| compound | system | method | remark | result |
|---|---|---|---|---|
| aqueous cleavage of the Si-O bond of Si(OH)2-O in the ring Si(OH)2O(SiH2O)3 (a cluster model of SiO2) by water (helped by H3PO4) | plus 3 explicit H2O, etchant conc. 1 M, proceeding associatively | r²SCAN-D4/SMD//B3LYP-D4 | this method missed its lab check; in ωB97M-V/SMD it lies below a neighboring minimum, so is no barrier from that side | activation free energy ΔG‡ from the isolated reactants to TS1 at 25 °C (H transfer with formation of the Si-O bond) 68.5 kJ mol⁻¹; Gibbs energy ΔG of transition state 2 (transfer of hydrogen) relative to the infinitely separated reactants at 25 °C 74.1 kJ mol⁻¹ |
| the aqueous cleavage of the Si-Ge bond of SiH2(GeH3)-GeH3 (a cluster model of SiGe) by water (helped by F⁻) | 3 further explicit waters, etchant at 1 mol/L, direct path with no adduct | LC-ωPBE-D3(BJ)/SMD//B3LYP-D4 | this method missed its lab check; no saddle was found, so a constrained structure stands in for it | Gibbs free energy of the first transition state (Si–O formation, Si–Ge cleavage and H transfer) relative to the separated reactants at 25 °C 112.3 kJ mol⁻¹ |
| Si-C bond oxidation by H2O2(aq) (low-k organosilicate, cluster model Si(OH)3-CH3) | 3 additional explicit water molecules, 1 M etchant, stepwise oxidation | ωB97M-V/SMD//B3LYP-D4 | this method missed its lab check; in ωB97M-V/SMD it lies below a neighboring minimum, so is no barrier from that side | free energy of TS1 with respect to the isolated reactants at 25 °C (Si–O formation with 2 H transfers) 98.8 kJ mol⁻¹ |
| breaking of the Si-N bond of the SiN_x model cluster Si(NH2)F2-NH2 by the HF/H3O⁺ pair in water | 1 M pre-complexed etchant, +3 explicit H2O, associative route | ωB97M-V/C-PCM//B3LYP-D4 | this method missed its lab check; in ωB97M-V/SMD it lies below a neighboring minimum, so is no barrier from that side | activation free energy ΔG‡ from the isolated reactants to TS1 at 25 °C (H transfer with formation of the Si-F bond) 8.9 kJ mol⁻¹; Gibbs energy ΔG of transition state 2 (transfer of hydrogen) relative to the infinitely separated reactants at 25 °C -66.7 kJ mol⁻¹; fourth transition-state free energy with respect to infinitely separated reactants (hydrogen transfer, 25 °C) -131.2 kJ mol⁻¹ |
| the aqueous cleavage of the Si-H bond of SiH-H on an edge of a ten-atom cage cut from silicon and capped with H, as on a (100) face (a cluster model of silicon) by HF | 3 further explicit waters, etchant at 1 mol/L, associative path | r²SCAN-D4/SMD//B3LYP-D4 | this method missed its lab check; in ωB97M-V/SMD it lies below a neighboring minimum, so is no barrier from that side | free energy of TS1 with respect to the isolated reactants at 25 °C (Si–F formation with 2 H transfers) 69.2 kJ mol⁻¹ |
| the aqueous cleavage of the Si-Si bond of SiH2(OH)-Si(SiH3)2GeH3 (a cluster model of SiGe) by HF2⁻ | 3 further explicit waters, etchant at 1 mol/L, associative path | r²SCAN-D4/SMD//B3LYP-D4 | this method missed its lab check; no saddle was found, so a constrained structure stands in for it | free energy of TS1 with respect to the isolated reactants at 25 °C (Si–O formation with 2 H transfers) 78.3 kJ mol⁻¹ |
| the aqueous cleavage of the Si-O bond of SiF3-OSi(OSiH3)3 (a cluster model of SiO2) by HF2⁻ | 3 further explicit waters, etchant at 1 mol/L, associative path | ωB97M-V/SMD//B3LYP-D4 | this method missed its lab check; no saddle was found, so a constrained structure stands in for it | activation free energy from the separated reactants to the first transition state (Si–F bond formation) at 25 °C 24.1 kJ mol⁻¹; Gibbs free energy of the fourth transition state (Si-O bond cleavage) relative to the separated reactants at 25 °C -29.6 kJ mol⁻¹ |
| Ga-O bond cleavage by HCl in aqueous solution in Ga(OH)2(H2O)-OIn(OH)2(H2O) (a cluster model for In, Ga, Zn or Sn oxides such as IGZO or ITO) | reactants plus 3 explicit H2O, preformed etchant complex conc. 1 M, incoming group attaches to the metal first | r²SCAN-D4/SMD//B3LYP-D4 | this method missed its lab check; the vibrations don't confirm a saddle; includes the metal's uptake of water; the metal may hold too few waters; forms with a further bridge, which can be much lower, were left out | activation free energy from the separated reactants to the first transition state (Ga–Cl bond formation) at 25 °C -68.2 kJ mol⁻¹ |
| oxidation of the Si–Si bond in the silicon cluster model SiH2F-SiH3 by HO2⁻ in aqueous solution | 3 additional explicit water molecules, 1 M etchant, stepwise oxidation | PBE0-D3(BJ)/SMD//B3LYP-D4 | this method missed its lab check; no saddle was found, so a constrained structure stands in for it; in ωB97M-V/SMD it lies below a neighboring minimum, so is no barrier from that side | activation free energy from the separated reactants to the first transition state (Si–O bond formation) at 25 °C 15.3 kJ mol⁻¹ |
| the aqueous cleavage of the Si-Ge bond of SiH(GeH3)F-GeH3 (a cluster model of SiGe) by HF2⁻ | 3 further explicit waters, etchant at 1 mol/L, associative path | ωB97M-V/SMD//B3LYP-D4 | this method missed its lab check; no saddle was found, so a constrained structure stands in for it | activation free energy from the separated reactants to the first transition state (Si–F bond formation) at 25 °C 33.4 kJ mol⁻¹; Gibbs energy of the Si–Ge cleavage transition state (TS2) at 25 °C measured from the reactants at infinite separation 46.0 kJ mol⁻¹ |
| the aqueous cleavage of the Ge-O bond of GeH3-OH by HF2⁻ | 3 further explicit waters, etchant at 1 mol/L, associative path | DLPNO-CCSD(T)/CBS//B3LYP-D4 plus ωB97M-V/SMD solvation | this method missed its lab check; no saddle was found, so a constrained structure stands in for it | activation free energy ΔG‡ from the isolated reactants to TS1 at 25 °C (H transfer with formation of the Ge-F bond) 57.8 kJ mol⁻¹; Gibbs energy of the Ge–O cleavage transition state (TS2) at 25 °C measured from the reactants at infinite separation 32.1 kJ mol⁻¹ |
| aqueous oxidation of the Si-Ge bond of SiH-Ge at a corner of a ten-atom cage cut from silicon and capped with H, as on a (111) face, with Si elsewhere (a cluster model of SiGe) by H2O2 | 3 additional explicit water molecules, 1 M etchant, stepwise oxidation | LC-ωPBE-D3(BJ)/SMD//B3LYP-D4 | this method missed its lab check; in ωB97M-V/SMD it lies below a neighboring minimum, so is no barrier from that side | free energy of TS1 with respect to the isolated reactants at 25 °C (Si–O formation with 2 H transfers) 105.4 kJ mol⁻¹ |